{"compound": "wurtzite ZnO", "space_group": "P63mc", "system": "S on O's site next to S on O's site, charge +2", "method": "DFT (r2SCAN)", "remark": "such values missed their lab check, which had only other elements", "Zn 2p XPS binding energy shift from the pristine host (initial-state approximation, one atom 2.1 Å away from the defect center) [eV]": 2.66, "mean Zn 2p BE shift vs. defect-free bulk in the initial-state approximation (2 atoms 2.8 Å from the defect centre, lower-valued of 2 groups at this distance) [eV]": 1.37, "mean Zn 2p BE shift vs. defect-free bulk in the initial-state approximation (2 atoms 2.8 Å from the defect centre, higher-valued of 2 groups at this distance) [eV]": 1.46, "initial-state Zn 2p core-level binding-energy shift relative to the perfect crystal, averaged over 2 atoms 3.7 Å from the defect center [eV]": 1.79, "Zn 2p XPS binding energy shift from the pristine host (initial-state approximation, one atom 4.6 Å away from the defect center) [eV]": 0.97}